RuRb$_{2}$Cl$_{5}$Br(1 0 0) surface in I4mm, #107, thickness t = 14.1 Å
functional: r2SCAN meta-GGA
CBM depth below vacuum: 5.85 eV

KAlS2 in C2/c, (001) surface, 10.1 Å film
functional: HSE06 hybrid DFT
CBM depth below vacuum: 2.11 eV

V$_{3}$CaO$_{8}$(1 1 0) surface in C2/m, #12, thickness t = 9.3 Å
functional: vdW-DF2
CBM depth below vacuum: 5.16 eV

GaNiF$_{6}$(10$\bar{1}$0) surface in R$\bar{3}$, #148, thickness t = 5.6 Å
functional: GGA-PBEsol
CBM depth below vacuum: 8.26 eV

La$_{2}$SrS$_{2}$F$_{4}$(1 0 0) surface in I4/mmm, #139, thickness t = 8.0 Å
functional: GGA-PBEsol
CBM depth below vacuum: 2.57 eV

Sn$_{2}$CaK$_{2}$S$_{4}$(0 1 0) surface in C2/m, #12, thickness t = 8.1 Å
functional: N12-SX
CBM depth below vacuum: 2.69 eV

CdZn4Se4Te in R3m, (11-20) surface, 6.1 Å film
functional: SOGGA
CBM depth below vacuum: 3.79 eV

Rb2NiSb2, (100) film, about 7 Å thick (on the ordered crystal's own axes), with P for the outermost Sb
functional: HSE12
CBM depth below vacuum: 0.83 eV

InCdPSe, slab cut parallel to the (11$\bar{2}$0) plane, thickness: approx. 8 Å, indexing: ordered cell
functional: WC
CBM depth below vacuum: 4.10 eV

Al$_{5}$As$_{2}$Sb$_{3}$(0 1 0) surface in Cm, #8, thickness t = 6.3 Å
functional: HSE12s
CBM depth below vacuum: 4.92 eV

cadmium diarsenide(0 0 1) surface in P4$_{1}$2$_{1}$2, #92, thickness t = 10.3 Å
functional: TASK
CBM depth below vacuum: 2.76 eV

MoCs$_{2}$OF$_{5}$(1 0 0) surface in I4mm, #107, thickness t = 6.4 Å
functional: GGA-PBEsol
CBM depth below vacuum: 3.11 eV

Pb5SnTe6 in C2/m, (010) surface, 20.4 Å film
functional: GGA-PBEsol
CBM depth below vacuum: 4.12 eV

Zn$_{2}$MgN$_{2}$(10$\bar{1}$1) surface in P$\bar{3}$m1, #164, thickness t = 12.8 Å
functional: HSEsol
CBM depth below vacuum: 3.04 eV

NdSF(0 0 1) surface in P4/nmm, #129, thickness t = 13.6 Å
functional: r2SCAN meta-GGA
remark: doubtful: the cell isn't fully relaxed
CBM depth below vacuum: 5.49 eV

MgHg4STe4 in I-4m2, (100) surface, 4.5 Å film
functional: GGA-PBEsol
CBM depth below vacuum: 4.39 eV

Mg2SeI2 in R-3m, sheet, 2 layers
functional: r²SCAN+D3(BJ)
CBM depth below vacuum: 3.22 eV

PbZrO$_{4}$(1 1 0) surface in I4$_{1}$md, #109, thickness t = 12.3 Å
functional: TASK
CBM depth below vacuum: 5.75 eV

Pb4SnSe5 in Immm, (100) surface, 8.6 Å film
functional: AM05
CBM depth below vacuum: 3.39 eV

AlSiTe in R$\bar{3}$m, #166, atomically thin sheet, 2L
functional: rVV10
CBM depth below vacuum: 3.62 eV

HfSiC2 in Pmc21, (010) surface, 18.6 Å film
functional: r2SCAN meta-GGA
CBM depth below vacuum: 3.17 eV

KAuCl₂(100) surface in No. 12, 12.2 Å film
functional: HSE06 hybrid DFT
CBM depth below vacuum: 2.26 eV

PbHfO3 in P21/m, (010) surface, 6.9 Å film
functional: HSEsol
CBM depth below vacuum: 2.13 eV

V$_{4}$MgS$_{8}$(0 0 1) surface in F$\bar{4}$3m, #216, thickness t = 9.7 Å
functional: r2SCAN meta-GGA
CBM depth below vacuum: 5.49 eV

AlIn$_{4}$PAs$_{4}$(1 0 0) surface in I$\bar{4}$m2, #119, thickness t = 8.4 Å
functional: r²SCAN+D3(BJ)-ATM
CBM depth below vacuum: 3.84 eV

TiP2O6F2 in P-3m1, sheet, 2 layers
functional: HSE06+D3
CBM depth below vacuum: 4.95 eV

SnTl$_{2}$HgI$_{4}$(0 1 0) surface in C2/m, #12, thickness t = 9.3 Å
functional: r2SCAN meta-GGA
CBM depth below vacuum: 3.32 eV

TaLa$_{2}$LiO$_{6}$(11$\bar{2}$0) surface in R$\bar{3}$, #148, thickness t = 8.5 Å
functional: HSE06 hybrid DFT
remark: doubtful: the cells may differ in a second way, such as a distortion that only some of them made, so their differences needn't come from the stated change
CBM depth below vacuum: 2.05 eV

VCaAs$_{2}$O$_{8}$(1 0 0) surface in C2/m, #12, thickness t = 8.0 Å
functional: GGA-PBEsol
CBM depth below vacuum: 6.62 eV

CaSr$_{4}$O$_{5}$(1 1 0) surface in I4/m, #87, thickness t = 5.6 Å
functional: r²SCAN+D4
CBM depth below vacuum: 1.03 eV

MoWTa$_{2}$O$_{11}$ in R3m, #160, atomically thin sheet, 1L
functional: optB88-vdW
remark: doubtful
CBM depth below vacuum: 6.10 eV

AlIn$_{4}$N$_{3}$P$_{2}$(11$\bar{2}$0) surface in R3m, #160, thickness t = 7.3 Å
functional: HSE06 hybrid DFT
CBM depth below vacuum: 4.19 eV